Simulation summary

Q: What does rev-vdW-DF2 give for Ir(CH2CHCH2)(CO)3 adsorbed on Ir(111) precovered with 7.4 O per nm² (1.61 nm² cell) (remark: a ligand is bound by another atom than usual; an adsorbed state may be short-lived)?
A: The net atoms-in-molecules (AIM) charge of the adsorbate is -0.17 e, the adsorption-induced work function change is -0.65 eV and the largest harmonic frequency of the adsorbed species is 3149 1/cm.

Q: What does rev-vdW-DF2 give for Rh(EtCp)(CO)2 adsorbed on Rh(111) precovered with 5.7 NH per nm² (periodic surface cell of 1.57 square nanometres)?
A: The net atoms-in-molecules (AIM) charge of the adsorbate is -0.34 e, the adsorption-induced work function change is -0.01 eV and the largest harmonic frequency of the adsorbed species is 3145 1/cm.